Computed values

free-standing Hf0.5Zr0.5O2 slab (parent phase: tetragonal P42/nmc, orientation: (112), cation layers: 8), indexing basis (a, b, c) = (3.6, 3.6, 5.2) Å, interleaved Hf and Zr planes, 1×2 surface mesh, both faces bare / r²SCAN+rVV10 (remark: not checked against measurements; the film left that phase as it relaxed, and what it became depends on the search) / effective coordination number (ECN) in cation layer 1 from the surface, top and bottom averaged 5.3 / effective coordination number (ECN) in cation layer 2 from the surface, top and bottom averaged 6.6 / effective coordination number (ECN) in cation layer 3 from the surface, top and bottom averaged 6.9 / effective coordination number (ECN) in cation layer 4 from the surface, top and bottom averaged 6.8
freestanding HfO2 membrane with (111) faces and 5 cation layers, derived from the polar oIII polymorph (Pca2_1), c is the polar axis, positive surface N-doped and negative surface F-doped, each on 1 of its O sites per 45 Å² cell / r²SCAN+rVV10 (remark: not checked against measurements) / effective coordination number CN_eff for cation plane 1, starting from the surface with positive polarization charge 5.7 / effective coordination number CN_eff for cation plane 2, starting from the surface with positive polarization charge 6.8 / effective coordination number CN_eff for cation plane 3, starting from the surface with positive polarization charge 6.8 / effective coordination number CN_eff for cation plane 4, starting from the surface with positive polarization charge 6.8 / effective coordination number CN_eff for cation plane 5, starting from the surface with positive polarization charge 5.9
free-standing (001) slab of nonpolar orthorhombic (Pbcn) ZrO2 with 6 cation layers, indexed with a = 5.0 Å, b = 5.6 Å, c = 5.2 Å, coverage of 1 H2O per 28 Å² on each surface / r²SCAN+rVV10 (remark: not checked against measurements; the Pbcn crystal isn't quite a minimum; it may have no barrier to the lower form; only metastable) / effective coordination number (ECN) in cation layer 1 from the surface, top and bottom averaged 5.6 / effective coordination number (ECN) in cation layer 2 from the surface, top and bottom averaged 6.05 / effective coordination number (ECN) in cation layer 3 from the surface, top and bottom averaged 5.9